Simulation summary

bare Cu(111), reaction Hf(NEtMe)4 → Hf(NEtMe)3* + NEtMe* (Hf(NEtMe)4 = tetrakis(ethylmethylamido)hafnium) at a full inhibitor layer of acetylacetone (enol) (bound by Hacac → C5H7O2* + ½ H2; 2.7 per nm²), less one molecule per cell,, 1.48 nm² cell by r2SCAN+rVV10 (remark: not checked against measurements; the inhibitors move aside, over an unknown barrier) -> energy of the adsorbed products relative to the separated reactants 0.01 eV
CH$_{3}$OH(ads) → CH$_{3}$(ads) + OH(ads) on Mo(321) by r2SCAN+rVV10//rev-vdW-DF2 (remark: not checked against measurements) -> reaction energy at infinite separation of the adsorbed species -2.55 eV
HF(ads) → F(ads) + H(ads) on Ir(211) with 14.6 F atoms per nm² preadsorbed, 1.09 nm² cell by RPBE//rev-vdW-DF2 (remark: not checked against measurements; an adsorbed state may be short-lived; the layer rearranges into a higher form than its reference, and a lower one may exist; the layer has a lower arrangement that the search missed) -> reaction energy at infinite separation of the adsorbed species 1.66 eV
a-SiC:H with 42 at.% H (modeled as Si$_{40}$C$_{44}$H$_{60}$), reaction Si-Si + HCl → Si-Cl + H-Si of one molecule with one Si-Si bond, lowest found in a search over such bonds by r2SCAN on r2SCAN+rVV10 geometries (remark: the same calculation in r2SCAN+rVV10 missed its lab check on reaction energies; the glass is a bond-switching model) -> Δ$_{r}$E relative to the infinitely separated molecule and glass, negative if exoergic -0.68 eV
TiI₄* dissociation to TiI₃* and I* on C54-phase TiSi₂(131) with mixed Si/Ti termination (indexed with a < b < c) by optB88-vdW//rev-vdW-DF2 (remark: this method puts whole depositions too far uphill) -> reaction energy at infinite separation of the adsorbed species -0.66 eV
the reaction SiICH2CHCH2* → CH2CHCH2* + SiI* on Si-terminated NiSi2(111) by optB88-vdW//rev-vdW-DF2 (remark: not checked against measurements) -> reaction energy at infinite separation of the adsorbed species 0.31 eV
clean W(110), reaction HfCp(NMe2)3 → C11H22HfN3* + H* (by C-H scission; HfCp(NMe2)3 = (cyclopentadienyl)tris(dimethylamido)hafnium) at a full inhibitor layer of ethanol (bound by EtOH → C2H5O* + ½ H2; 6.7 per nm²), less one molecule per cell,, 1.48 nm² cell by optB88-vdW//r2SCAN+rVV10 (remark: not checked against measurements; a product has no bond to the surface, and might desorb; the inhibitors move aside, over an unknown barrier; the reference layer relaxed to a lower form) -> energy of the adsorbed products relative to the separated reactants 0.39 eV
the reaction SiI3N(C(CH3)(NCH3))(CH3)* → Me-amd* + SiI3* on Si-terminated CoSi2(111), Me-amd: N,N'-dimethylacetamidinate by optB88-vdW//rev-vdW-DF2 (remark: not checked against measurements; a lower, chelated state may have been missed) -> reaction energy at infinite separation of the adsorbed species -1.44 eV
clean GaN(10$\bar{1}$0) surface, etch step *GaCl + HCl(g) → *GaCl-Cl + H (on 1 N) (HCl splitting its H-Cl bond; once the site has reacted with 1 HCl), 0.99 nm² cell by r2SCAN+rVV10 (remark: not checked against measurements; other bonds change too) -> energy change on forming the product from the separated reactants -2.63 eV
Si(111) with every top Si atom bearing a single H, etch step (*Si)SiH2Cl → *SiH + SiHCl(g) (SiHCl leaving), 1.15 nm² cell by ωB97M-V//r2SCAN+rVV10 with a CCSD(T) cluster correction (remark: r2SCAN+rVV10 missed its lab check on desorption) -> reaction energy with the separated products as the final state 2.37 eV
dissociation of adsorbed CH$_{3}$F into adsorbed CH$_{3}$ and an adsorbed F atom on Si-terminated MnP-type RhSi(011) (axes b < a < c) by rev-vdW-DF2 (remark: not checked against measurements) -> reaction energy at infinite separation of the adsorbed species -2.58 eV
methylated amorphous SiO2 (a model of SiOCH), with 2.8 Si-CH3 and 1.4 OH per nm², reaction O-H* + MoO2Cl2 → O-MoO2Cl* + HCl at a full inhibitor layer of butylphosphonic acid (bound by BuPO3H2 + OH* → PC4H10O3* + H2O; 0.7 per nm²), 1.45 nm² cell by r2SCAN+rVV10 (remark: not checked against measurements; one patch of a glass that a learned potential made; the separated products may be too high; the slab may have a lower form) -> reaction energy including product desorption, relative to the separated reactants 0.51 eV
reaction CH$_{3}$CH(a) → CH$_{3}$C(a) + H(a) on δ-Ni$_{2}$Si(100), Ni termination, b < a < c axis convention by optB88-vdW//rev-vdW-DF2 (remark: not checked against measurements) -> reaction energy at infinite separation of the adsorbed species 0.43 eV
amorphous HfO$_{2}$ surface with an OH density of 6.7 nm⁻², reaction O-H* + Hf(NEtMe)4 → O-Hf(NEtMe)3* + HNEtMe (Hf(NEtMe)4 = tetrakis(ethylmethylamido)hafnium) at a full inhibitor layer of butanethiol (bound by BuSH + OH* → C4H9S* + H2O; 3.3 per nm²), 1.19 nm² cell by rev-vdW-DF2//r2SCAN+rVV10 (remark: not checked against measurements; a surface atom is drawn up, over an unknown barrier; one patch of a glass that a learned potential made) -> energy of the adsorbed products relative to the separated reactants -0.31 eV
Mo native oxide, modeled as a-MoO$_{3}$ with 4.1 OH/nm², reaction O-H* + Ru(EtCp)2 → O-Ru(EtCp)* + EtCpH (Ru(EtCp)2 = bis(ethylcyclopentadienyl)ruthenium), 1.46 nm² cell by optB88-vdW//r2SCAN+rVV10 (remark: not checked against measurements; one patch of a glass that a learned potential made) -> energy of the adsorbed products relative to the separated reactants -0.94 eV, reaction energy including product desorption, relative to the separated reactants 0.31 eV, overall energy change from isolated reactants to isolated products (with annealing of the surface) 0.37 eV, by-product desorption energy 1.25 eV
reaction Mo((CH3)3CN)2* → Mo(CH3C(CH2)(CH3)N)((CH3)3CN)* + H* on Si-terminated hexagonal MoSi2(10-11) by RPBE//rev-vdW-DF2 (remark: this method puts whole depositions too far uphill) -> reaction energy at infinite separation of the adsorbed species 0.05 eV
hydroxylated (0001) surface of α-Al$_{2}$O$_{3}$ with a bridging OH density of 15.3 nm⁻², reaction O-H* + O-MoF5* → (O)2MoF4* + HF (later ligand exchange; following O-H* + MoF6 → O-MoF5* + HF; the grafted Mo is bonded to one O of the surface), 1.37 nm² cell by r2SCAN+rVV10 (remark: not checked against measurements) -> energy change of reaction, final state = separated products 1.13 eV, reaction energy to the separated products at the best site found 0.56 eV, reaction energy with products still adsorbed 0.44 eV, product desorption energy 0.70 eV
borosilicate glass with four B to 15 Si (modelled as Si30B8O72), reaction B-O + H2O → B-OH + H-O of one molecule with one B-O bond, at one 1.37 Å bond picked for a low transition state, with the attacked B bonded to 3 O, and the leaving O to 1 B and 1 Si at an angle of 124° to the bond by r2SCAN on r2SCAN+rVV10 geometries (remark: the same calculation in r2SCAN+rVV10 missed its lab check on reaction energies; the glass is a bond-switching model) -> Δ$_{r}$E relative to the infinitely separated molecule and glass, negative if exoergic -0.49 eV
SiHF$_{3}$(ads) → SiHF$_{2}$(ads) + F(ads) on the Rh(211) surface by optB88-vdW//rev-vdW-DF2 (remark: not checked against measurements) -> reaction energy at infinite separation of the adsorbed species 0.14 eV
amorphous silicon oxycarbide with 9% C and no H (modelled as Si42C10O64), reaction Si-O + HCl → Si-Cl + H-O of one molecule with one Si-O bond, at one 1.67 Å bond picked as typical, with the attacked Si bonded to 3 O and 1 C, and the leaving O to 2 Si at an angle of 131° to the bond by rev-vdW-DF2 on r2SCAN+rVV10 geometries (remark: the same calculation in r2SCAN+rVV10 missed its lab check on reaction energies; the glass is a bond-switching model) -> Δ$_{r}$E relative to the infinitely separated molecule and glass, negative if exoergic 0.84 eV
clean Ru(0001), reaction Hf(NMe2)4 → C8H23HfN4* + H* (by C-H scission; Hf(NMe2)4 = tetrakis(dimethylamido)hafnium) at a full inhibitor layer of 3-hexyne (bound by hexyne → C6H9* + ½ H2; 3.2 per nm²), 1.57 nm² cell by rev-vdW-DF2//r2SCAN+rVV10 (remark: not checked against measurements; a product has no bond to the surface, and might desorb) -> energy of the adsorbed products relative to the separated reactants 0.53 eV
reaction Al(N(CH3)2)(Cp)* → Al(N(CH3)2)* + (Cp)* on Al-terminated θ-CuAl2(001) by r2SCAN+rVV10//rev-vdW-DF2 (remark: this method puts whole depositions too far uphill) -> reaction energy at infinite separation of the adsorbed species 0.25 eV
the reaction CH3CCHCCH3* → CH3CCHCCH2* + H* on Al/Ir-terminated IrAl(110) by RPBE//rev-vdW-DF2 (remark: not checked against measurements) -> reaction energy at infinite separation of the adsorbed species 0.49 eV
hydrogen-terminated Si(001)-2×1 surface with one gallium atom just beneath the reaction site, reaction H* + H* → H2(g) (recombinative desorption) at the two atoms of one dimer (Si-H and Si-H), 2.36 nm² cell by rev-vdW-DF2//r2SCAN+rVV10 (remark: not checked against measurements) -> energy change of reaction, final state = separated products 1.36 eV, reaction energy with products still adsorbed 1.32 eV, product desorption energy 0.05 eV
loss of one H atom from adsorbed CH$_{3}$O to the Al/Rh-terminated RhAl(110) surface, leaving HCHO* and H* by r2SCAN+rVV10//rev-vdW-DF2 (remark: not checked against measurements) -> reaction energy at infinite separation of the adsorbed species 0.30 eV
CNH(a) → NH(a) + C(a), NiAl(110), Al/Ni termination by r2SCAN+rVV10//rev-vdW-DF2 (remark: not checked against measurements) -> reaction energy at infinite separation of the adsorbed species -0.40 eV
bare NiSi(010), in the setting Pnma, whose b is the shortest axis, etch step XeF2(g) → 2 F (each on 1 Si) + Xe (on 1 Ni) (XeF2 breaking its Xe-F bond), 1.13 nm² cell by r2SCAN+rVV10 (remark: not checked against measurements; the surface is metastable, as it has a lower form) -> energy of the product relative to the separated reactants -8.26 eV
the reaction H2O2* → 2 OH* on Ni(111) by r2SCAN+rVV10//rev-vdW-DF2 (remark: not checked against measurements) -> reaction energy at infinite separation of the adsorbed species -4.35 eV
dissociation of adsorbed CH$_{3}$NC to adsorbed CH$_{2}$NC and H on Sc/Si-terminated ScSi(010) (unit cell with c < a < b) by rev-vdW-DF2 (remark: not checked against measurements) -> reaction energy at infinite separation of the adsorbed species 0.35 eV
a-Si$_{3}$N$_{4}$ (NH$_{2}$ areal density = 4.3 nm⁻², NH areal density = 4.3 nm⁻²), etch step (*N)2SiF2 + HF(g) → (*N)SiF3 + *NH (HF breaking the Si-N back bond; once the site has reacted with 1 HF), at the Si that starts bonded to F at 1.59, F at 1.61, N at 1.73 and N at 1.75 Å, whose 1.73 Å bond breaks, 1.16 nm² cell by r2SCAN+rVV10 (remark: not checked against measurements; its edge-sharing tetrahedra may be unusually reactive; one patch of a glass that a learned potential made; one site of one small amorphous model; the surface is metastable, as it has a lower form) -> energy change on forming the product from the separated reactants -0.22 eV
Al(C$_{2}$H$_{5}$)I$_{2}$* dissociation to Al(C$_{2}$H$_{5}$)I* + I* on the (110) face of the γ phase of TiAl, Al-terminated by r2SCAN+rVV10//rev-vdW-DF2 (remark: this method puts whole depositions too far uphill; the slab's lower magnetic state isn't used) -> reaction energy at infinite separation of the adsorbed species 0.00 eV
the reaction IrCl(CO)* → IrCl* + CO* on Si-terminated IrSi(011) (axes b < a < c) by optB88-vdW//rev-vdW-DF2 (remark: this method puts whole depositions too far uphill) -> reaction energy at infinite separation of the adsorbed species 0.57 eV